Calculated properties

[DFT (r2SCAN)] ScMgPt2 intermetallic (No. 65): absorptive part of the interband relative permittivity at 0.5 eV = 59, absorptive part of the interband relative permittivity at 0.75 eV = 64, absorptive part of the interband relative permittivity at 1 eV = 30, absorptive part of the interband relative permittivity at 1.25 eV = 18, absorptive part of the interband relative permittivity at 1.5 eV = 17, absorptive part of the interband relative permittivity at 2 eV = 11
[DFT (r2SCAN)] Ir2HfSn intermetallic (No. 194): absorptive part of the interband relative permittivity at 3 eV = 14, absorptive part of the interband relative permittivity at 5 eV = 9.5
[DFT (r2SCAN)] Sr3Au9Sn2 intermetallic (No. 71): absorptive part of the interband relative permittivity at 3 eV = 7.0, absorptive part of the interband relative permittivity at 5 eV = 5.3
[DFT (r2SCAN)] Nb4Rh3Ir (Pmmm): absorptive part of the interband relative permittivity at 0.5 eV = 53, absorptive part of the interband relative permittivity at 0.75 eV = 30, absorptive part of the interband relative permittivity at 1 eV = 21, absorptive part of the interband relative permittivity at 1.25 eV = 16, absorptive part of the interband relative permittivity at 1.5 eV = 17, absorptive part of the interband relative permittivity at 2 eV = 33
[DFT (r2SCAN)] Ag4Au4In3 intermetallic (No. 71): absorptive part of the interband relative permittivity at 0.5 eV = 136, absorptive part of the interband relative permittivity at 0.75 eV = 52, absorptive part of the interband relative permittivity at 1 eV = 28, absorptive part of the interband relative permittivity at 1.25 eV = 20, absorptive part of the interband relative permittivity at 1.5 eV = 16, absorptive part of the interband relative permittivity at 2 eV = 7.1
[DFT (r2SCAN)] CoRh3 intermetallic (No. 221): absorptive part of the interband relative permittivity at 3 eV = 15, absorptive part of the interband relative permittivity at 5 eV = 5.2
[DFT (r2SCAN)] praseodymium ruthenium germanide (PrRuGe) (No. 129): absorptive part of the interband relative permittivity at 3 eV = 11, absorptive part of the interband relative permittivity at 5 eV = 9.6
[DFT (r2SCAN)] Ca3Pd2Ag4 (C2/m): absorptive part of the interband relative permittivity at 0.5 eV = 84, absorptive part of the interband relative permittivity at 0.75 eV = 48, absorptive part of the interband relative permittivity at 1 eV = 31, absorptive part of the interband relative permittivity at 1.25 eV = 19, absorptive part of the interband relative permittivity at 1.5 eV = 12, absorptive part of the interband relative permittivity at 2 eV = 7.2
[DFT (r2SCAN)] titanium rhodium arsenide (Ti6RhAs2) (No. 189): absorptive part of the interband relative permittivity at 0.5 eV = 62, absorptive part of the interband relative permittivity at 0.75 eV = 44, absorptive part of the interband relative permittivity at 1 eV = 34, absorptive part of the interband relative permittivity at 1.25 eV = 40, absorptive part of the interband relative permittivity at 1.5 eV = 35, absorptive part of the interband relative permittivity at 2 eV = 24
[DFT (r2SCAN)] magnesium nickel silicide (Mg3Ni2Si4) (No. 12): absorptive part of the interband relative permittivity at 3 eV = 19, absorptive part of the interband relative permittivity at 5 eV = 8.0
[r²SCAN+rVV10] thallium tin selenide (Tl2Sn3Se6) (No. 12): absorptive part of the interband relative permittivity at 0.5 eV = 17, absorptive part of the interband relative permittivity at 0.75 eV = 8.3, absorptive part of the interband relative permittivity at 1 eV = 2.4, absorptive part of the interband relative permittivity at 1.25 eV = 2.8, absorptive part of the interband relative permittivity at 1.5 eV = 5.4, absorptive part of the interband relative permittivity at 2 eV = 6.8
[DFT (r2SCAN)] strontium ruthenium niobium oxide (Sr2RuNbO6) (No. 87): absorptive part of the interband relative permittivity at 3 eV = 6.2, absorptive part of the interband relative permittivity at 5 eV = 3.5